DFT results

hexagonal Fe3 Zr1 (P63/mmc), (10-12)-oriented surface | r2SCAN | E_surf 2.44 J m-2
double perovskite La2NiOsO6, (10-1)-oriented surface | r2SCAN | E_surf 1.33 J m-2
NbCrSi (P-62m), (11-21) surface, no spin | PBEsol | E_surf 2.79 J m-2
MgCu2-type HfMo2, (211)-oriented surface | r2SCAN | E_surf 2.96 J m-2
trigonal Bi2 Mg2 Yb1 (P-3m1), (11-21)-oriented surface | r2SCAN | E_surf 0.77 J m-2
cubic Cr4 Fe1 Mg1 O8 (F-43m), (100)-oriented surface | r2SCAN | E_surf 1.50 J m-2
orthorhombic In6 Pd1 Sn2 (Amm2), (102)-oriented surface | r2SCAN+rVV10 | E_surf 0.69 J m-2
tetragonal Al1 Hf4 P1 (P4/mcc), (101)-oriented surface | r2SCAN | E_surf 2.05 J m-2
orthorhombic ordered Ga0.5Al0.5I2 (Pnna), (101)-oriented surface | r2SCAN | E_surf 0.04 J m-2
trigonal Ba1 Mn1 O6 Te1 (P-31c), (10-12)-oriented surface | r2SCAN | E_surf 0.86 J m-2
cubic Ca6 S8 Zr1 (Fm-3m), (100)-oriented surface | r2SCAN | E_surf 0.51 J m-2
Ba3SrNb2O9 (P63/m), (10-14) surface | r2SCAN | E_surf 0.80 J m-2
orthorhombic In3 O5 Rb1 (Pnma), (100)-oriented surface | r2SCAN | E_surf 0.87 J m-2
cubic S2 Si1 (Fd-3m), (110)-oriented surface | r2SCAN | E_surf 0.33 J m-2
triclinic Ni7 Pd1 Si8 (P-1), (100)-oriented surface, non-spin-polarized | r2SCAN | E_surf 1.77 J m-2
perovskite CaMnO3 (Pnma), (010)-oriented surface | r2SCAN+U (remark: may be polar) | E_surf 1.45 J m-2
cubic Hf1 O1 S1 (P213), (111)-oriented surface | r2SCAN | E_surf 0.90 J m-2
rhombohedral P1 Pb1 Sc2 (R-3m), (10-14)-oriented surface | r2SCAN | E_surf 0.82 J m-2
Y3InS6 (Cmc21), (110) surface | r2SCAN | E_surf 0.55 J m-2
Sm2MgSe4 (Fd-3m), (111) surface | r2SCAN | E_surf 0.67 J m-2
tetragonal Cu1 In1 Si1 Te4 (I-4), (101)-oriented surface | r2SCAN+rVV10 (remark: may be polar) | E_surf 0.50 J m-2
hexagonal Hf1 Sc1 (P-6m2), (20-21)-oriented surface | r2SCAN | E_surf 1.64 J m-2
orthorhombic In2 Pb1 S4 (Pnma), (301)-oriented surface | r2SCAN+rVV10 | E_surf 0.63 J m-2
cubic Ru2 Sc1 Ti1 (Fm-3m), (211)-oriented surface | r2SCAN | E_surf 2.55 J m-2